Computed values

Compound	System	Theory	Remark	Result
clean (100) surface of TiN	surface Ti atom (bonded to 5 N, and to C of the adsorbate; 0.1 Å above the adsorbate-free surface's top heavy atom) beside the adsorbed product of the step GaEt3 → GaEt2* + Et*, at a coverage of 0.86/nm²	RPBE ΔSCF on r²SCAN+rVV10 geometries	its lab check passed, but had no case like this; its calibration, in a metal, may not carry over; the product may have lower forms	Ti 2p3/2 binding energy (referenced to the Fermi level, calibrated to one measured line) 455.01 eV
bare (101) surface of anatase TiO2	surface Ti atom (bonded to 5 O, and to S of the adsorbate; 0.7 Å below the adsorbate-free surface's top heavy atom) beside intact adsorbed H2S, at a coverage of 0.86/nm²	r²SCAN ΔSCF on r²SCAN+rVV10 geometries	its lab check passed, but had no case like this; its calibration, in a metal, may not carry over; less sure for a transition metal in a compound	Ti 2p3/2 binding energy (referenced to the vacuum level of the adsorbate-free surface, calibrated to one measured line) 463.33 eV
bare W(110) surface	Ti atom (in Cl2Ti; bonded to 2 Cl, and to 4 W of the surface) of the adsorbed product of the step TiCl3* → TiCl2* + Cl* (earlier: TiCl4 dissociates at its bond to Cl), at a coverage of 0.88/nm²	r²SCAN ΔSCF on r²SCAN+rVV10 geometries	its lab check passed, but had no case like this; its calibration, in a metal, may not carry over; the product may have lower forms; less sure for a transition metal in a compound	Ti 2p3/2 binding energy (referenced to the Fermi level, calibrated to one measured line) 453.94 eV
hydroxylated α-Al2O3(0001) surface with 15.3 bridging OH groups per nm²	Ti atom (in ClTi; bonded to Cl, and to 3 O of the surface) of the adsorbed product of the step O-H* + (O)2TiCl2* → (O)3TiCl* + HCl (earlier: TiCl4 binds at O-H and loses Cl as HCl, then the grafted group loses Cl as HCl to another O-H), at a coverage of 0.73/nm²	PBEsol ΔSCF on r²SCAN+rVV10 geometries	its lab check passed, but had no case like this; its calibration, in a metal, may not carry over; the product may have lower forms; less sure, as electrons probably drifted into a level that the hole pulls down; less sure for a transition metal in a compound	Ti 2p3/2 binding energy (referenced to the vacuum level of the adsorbate-free surface, calibrated to one measured line) 460.86 eV